- bare tetragonal W2N(001), of the β-Mo2N type versus amorphous SiO2 with 4.1 OH per nm², initial uptake of tricarbonyl(trimethylenemethane)ruthenium with no inhibitor, precursor at 10 Pa: transition-state theory on optB88-vdW//r2SCAN+rVV10 (no better than guessing on published processes) (remark: r2SCAN+rVV10 missed its lab check on sticking probabilities; first steps on ideal surfaces, not a film's selectivity; one patch of a glass that a learned potential made; the reference surface relaxed to a lower form; the slab has a lower form; this approach missed its lab check on selectivity; uptake on W2N(001) may be too high) orders of magnitude in uptake-rate ratio, W2N(001) over SiO2, at 150 °C 4.6